Simulation summary

monoclinic HfO2, oxygen-site tellurium, charge -1, spin 1/2, on the O site with 3 Hf at a mean 2.08 Å, about C1 symmetry, nucleus: Hf with 7 O at 2.05 to 2.24 Å, 3.45 Å from the atom with the most spin / DD-PBE0 on HSE06 geometries / local spin population from Voronoi analysis 0.011 electrons